SnSSe/HfSe2 heterobilayer (SnSSe on top, ordered S-Sn-Se from the bottom) under interlayer sliding from AbC AbC to AbC BcA stacking, sites lettered from the bottom, anions in capitals, strained to a common lattice
functional: LDA
remark: not checked against measurements
cell parameter a: 3.685 Å

HfSSe/ZrS2 heterobilayer (HfSSe on top, ordered Se-Hf-S from the bottom) under interlayer sliding from AbC AbC to AbC BcA stacking, sites lettered from the bottom, anions in capitals, strained to a common lattice
functional: optB86b-vdW
remark: not checked against measurements
cell parameter a: 3.662 Å
change in the electrostatic potential step (top vacuum minus bottom vacuum): 11.5 mV
2D switchable OOP polarization (half the absolute change in dipole moment per area): 0.051 pC/m

AbbA BaaB AccA CaaC-stacked 4-layer GaSe, sites lettered from the bottom, anions in capitals
functional: rev-vdW-DF2
remark: not checked against measurements
lattice const. (fixed to the 1L value): 3.783 Å
electrostatic potential jump from the vacuum below to the vacuum above: -23.2 mV
out-of-plane polarization P_2D (positive upward): -0.205 pC/m